DFT (PBEsol) run on ordered GeS1.25Se0.75 (Cm) finished: electronic density of states near the Fermi level (within about 0.4 eV) = 0.227 states/eV per atom
DFT (PBE) run on NaC (I41/acd), Sr substituting for Na, 6.25% Sr finished: calculated widest band gap in the vicinity of the Fermi level = 3.212 eV, calculated energy separation between the highest filled and lowest empty states = 0.000 eV